According to DFT (PBEsol), a (010)-oriented MgCd4SeTe4 surface (Cm) (4.5 Å thick film) has a surface energy of 0.25 J/m2.

At the MS2 level, a (110)-oriented BeGeAs2 surface (I-42d) (7.6 Å thick film) (remark: doubtful: it includes the strain energy of another functional's geometry) shows a surface energy of 0.96 J/m2.